A (0001) slab of MgSc3W6N12 [P312, #149] was studied in RPBE, where its adsorption energy of O by RPBE equals 1.19 eV.
Within RPBE, a (0001) slab of Ni3AgGe [P-3, #147] (remark: relaxed again to a volume 8% larger than its try's) is found to have an adsorption energy of O by RPBE of 2.25 eV, an adsorption energy of OOH by RPBE of 4.06 eV and an adsorption energy of O less that of OOH by RPBE of -1.81 eV.
A (001) slab of RhGeTe [Pbca, #61] was studied in RPBE, where its adsorption energy of O by RPBE equals 1.27 eV, its adsorption energy of CO by RPBE equals -1.14 eV and its adsorption energy of O less that of CO by RPBE equals 2.41 eV.
A (210) slab of Heusler Pd2MnGe was studied in RPBE, where its adsorption energy of O by RPBE equals 0.83 eV, its adsorption energy of CO by RPBE equals -0.92 eV and its adsorption energy of O less that of CO by RPBE equals 1.75 eV.